First-principles data

Within r2SCAN+D4, N substituting for O in montroydite (HgO) in Pnma (1 in 16) is found to have a M_tot per cell of 1 μB and a largest atomic spin magnetic moment of 0.656 μB.
A Pb dopant on an In site (Pb_In) in InGa3Se4 in P3m1, trigonal (substitution level 1/4) was studied in revPBE+D3(BJ) (remark: doubtful: the moment doesn't fit the electron count, so bands are partly filled on this k-mesh), where its M_tot per cell equals 0.667 μB and its largest atomic spin magnetic moment equals 0.133 μB.
Sn substituting for P (next to 3 Al and 1 Ga) in GaAlP2 in P3m1 (1 in 18) was studied in DFT-LDA (remark: doubtful), where its M_tot per cell equals 0.058 μB and its largest atomic spin magnetic moment equals 0.008 μB.
Within PBE+D3, a N dopant on an O site (N_O) (site 5 of 6) in SnSiO4 in P2, monoclinic (doped with 8.33% nitrogen) is found to have a M_tot per cell of 1 μB and a largest atomic spin magnetic moment of 0.743 μB.
A Ga dopant on a Si site (Ga_Si) (site 2 of 2) in MgZnSi2O6 in R3, rhombohedral (doped with 7.14% gallium) was studied in GGA-PBE, where its M_tot per cell equals 0.999 μB and its largest atomic spin magnetic moment equals 0.066 μB.
Within DFT-LDA, a neutral Sn vacancy (site 1 of 2) in SnC in P63mc (32-atom cell) (remark: doubtful) is found to have a M_tot per cell of 0.437 μB and a largest atomic spin magnetic moment of 0.214 μB.
Within PBEsol+D3(BJ), a Sb dopant on a Se site (Sb_Se) in In2SeS in P-6m2, hexagonal (doped with 25% antimony) (remark: doubtful) is found to have a M_tot per cell of 0.306 μB and a largest atomic spin magnetic moment of 0.110 μB.
Within GGA-PBEsol, a P dopant on an O site (P_O) (site 1 of 5) in HfWO5 in Pmc21, orthorhombic (doped with 10% phosphorus) is found to have a M_tot per cell of 1 μB and a largest atomic spin magnetic moment of 0.371 μB.
Within DFT-LDA, a Sb dopant on a Ti site (Sb_Ti) in PZT 50/50 in P4mm, tetragonal (substitution level 1/4) (remark: doubtful) is found to have a M_tot per cell of 0.000 μB and a largest atomic spin magnetic moment of 0.000 μB.
A neutral Zn vacancy (site 1 of 3) in MgZn3O4 in P3m1 (32-atom cell) was studied in r²SCAN, where its M_tot per cell equals 1.902 μB and its largest atomic spin magnetic moment equals 0.389 μB.
As substituting for Te in Cd3Se2Te in P3m1 (1 in 4) was studied in r2SCAN+D3(BJ) (remark: doubtful: the moment doesn't fit the electron count, so bands are partly filled on this k-mesh), where its M_tot per cell equals 0.555 μB and its largest atomic spin magnetic moment equals 0.129 μB.
Within GGA-PBEsol, a Pb dopant on an In site (Pb_In) in InGaS3 in R3c, rhombohedral (substitution level 1/6) (remark: doubtful) is found to have a M_tot per cell of 0.001 μB and a largest atomic spin magnetic moment of 0.000 μB.